| crystal | space group | theory | result |
|---|---|---|---|
| YbB₄O₇ | Pmn2₁ | r2SCAN | 2p orbital population per O atom (occupied states) 3.9; occupied O 2p band center relative to the valence band maximum -7.93 eV |
| La₂CoPt | Amm2 | r2SCAN | 5d orbital population per Pt atom (occupied states) 8.9; EF-referenced center of mass of the occupied Pt 5d partial DOS -3.49 eV |
| CsTl₂NpBr₈ | P2/m | r2SCAN+U | 5p orbital population per Cs atom (occupied states) 6.0; EF-referenced center of mass of the occupied Cs 5p partial DOS -6.93 eV; 6s orbital population per Tl atom (occupied states) 1.8; EF-referenced center of mass of the occupied Tl 6s partial DOS -3.80 eV; 6p orbital population per Tl atom (occupied states) 0.9; 6d orbital population per Np atom (occupied states) 2.2 |
| Sr₂Pd₄AsP₃ | P4̄m2 | r2SCAN | 4d orbital population per Pd atom (occupied states) 9.3; EF-referenced center of mass of the occupied Pd 4d partial DOS -3.56 eV; 4s orbital population per As atom (occupied states) 1.7; EF-referenced center of mass of the occupied As 4s partial DOS -11.16 eV; 4p orbital population per As atom (occupied states) 3.7; EF-referenced center of mass of the occupied As 4p partial DOS -3.80 eV |